Q: What does optB88-vdW//rev-vdW-DF2 give for the reaction Ti(N(CH3)2)2Cl2* → Ti(N(CH3)2)2Cl* + Cl* on Al-terminated γ-TiAl(110) precovered with 7.3 Cl per nm² (1.37 nm² cell) (remark: the same calculation in rev-vdW-DF2 missed its lab check on clean surfaces' barriers; the layer has a lower arrangement that the search missed; the saddle has no imaginary mode on a rigid slab; the surface itself rearranges; counts from the reactant's rearranged layer; the top may be too high, as its layer is in a higher form than the reactant's; the search may have missed a lower arrangement of the layer; may include a further rebuilding of the surface; the layer is metastable; any barrier to entering the layer is left out)?
A: The apparent activation barrier, referenced to the gas-phase reactant is -0.41 eV.

Task: estimate the RPBE//rev-vdW-DF2 result for the reaction Ti(CH3CH(CH3)O)4* → Ti(CH3CH(CH3)O)3(CH3C(CH3)O)* + H* on Si-terminated C54-TiSi2(111) precovered with 8.8 Si per nm² (1.82 nm² cell) (remark: the barrier may be too high, as the path starts above the reactants' lowest state; the search may have missed a lower arrangement of the layer).
Answer: apparent activation barrier, referenced to the gas-phase reactant 1.89 eV

Q: What does rev-vdW-DF2 give for the bond-breaking step Ir(CH<sub>2</sub>CHCH<sub>2</sub>)<sub>3</sub>* → Ir(CH<sub>2</sub>CHCH<sub>2</sub>)<sub>2</sub>(CH<sub>2</sub>CCH<sub>2</sub>)* + hydrogen adatom on iridium (111) with a preadsorbed NH density of 3.7 nm⁻² (1.61 nm² cell) (remark: this method missed its lab check on clean surfaces' barriers; counts from the reactant's rearranged layer; the top may be too high, as its layer is in a higher form than the reactant's; the search may have missed a lower arrangement of the layer; the barrier may be too low, as DFT didn't follow the whole path; any barrier to entering the layer is left out)?
A: The apparent activation barrier, referenced to the gas-phase reactant is -0.42 eV.

Q: What does optB88-vdW//rev-vdW-DF2 give for WOCl<sub>4</sub>* → WOCl<sub>3</sub>* + Cl* on I-precovered, Si-terminated tetragonal WSi<sub>2</sub>(112) (5.6 I/nm²) (1.24 nm² cell) (remark: the same calculation in rev-vdW-DF2 missed its lab check on clean surfaces' barriers; the layer has a lower arrangement that the search missed; the barrier may be too high, as the path starts above the reactants' lowest state; the saddle has no imaginary mode on a rigid slab; the surface itself rearranges; the layer rearranges into a higher form than its reference, and a lower one may exist; may include a further rebuilding of the surface; any barrier to entering the layer is left out)?
A: The apparent activation barrier, referenced to the gas-phase reactant is -0.01 eV.

Q: What does RPBE//rev-vdW-DF2 give for the reaction Rh(acac)(cod)* → Rh(acac)* + cod* on Rh(111) precovered with 0.6 acac per nm² (1.57 nm² cell, acac: acetylacetonate, cod: 1,5-cyclooctadiene) (remark: DFT didn't follow the whole path)?
A: The apparent activation barrier, referenced to the gas-phase reactant is 2.48 eV.

Q: What does r2SCAN+rVV10//rev-vdW-DF2 give for SiHCl<sub>3</sub>(a) → SiCl<sub>3</sub>(a) + H(a) on Si-terminated Mo<sub>3</sub>Si(110) predosed to a coverage of 16.3 O atoms/nm² (1.35 nm² cell) (remark: the same calculation in rev-vdW-DF2 missed its lab check on clean surfaces' barriers; the surface itself rearranges; counts from the reactant's rearranged layer; the top may be too high, as its layer is in a higher form than the reactant's; the search may have missed a lower arrangement of the layer; may include a further rebuilding of the surface; only an estimate, as no saddle converged)?
A: The apparent activation barrier, referenced to the gas-phase reactant is 0.71 eV.

Q: What does r2SCAN+rVV10//rev-vdW-DF2 give for HCOOH(a) → HCO(a) + OH(a) on Mo(110) precovered with 4.5 × 10¹⁴ N(CH<sub>3</sub>)<sub>2</sub>/cm² (1.12 nm² cell) (remark: the same calculation in rev-vdW-DF2 missed its lab check on clean surfaces' barriers; the layer rearranges into a higher form than its reference, and a lower one may exist; any barrier to entering the layer is left out)?
A: The apparent activation barrier, referenced to the gas-phase reactant is -0.74 eV.

Task: estimate the RPBE//rev-vdW-DF2 result for loss of SiH<sub>3</sub> from adsorbed Si<sub>3</sub>H<sub>8</sub>, giving SiH<sub>3</sub>SiH<sub>2</sub>* and SiH<sub>3</sub>*, on Si-terminated CoSi<sub>2</sub>(111) already carrying 3.6 CO per nm² (1.12 nm² cell).
Answer: apparent activation barrier, referenced to the gas-phase reactant 1.65 eV and transition-state destabilization relative to the clean surface, both energies referenced to the gas (positive = less stable) 0.39 eV